DFT results

- In3Te2Se2 (C2/m), (31-1) surface: r²SCAN+rVV10 surface energy γ 0.36 J/m^2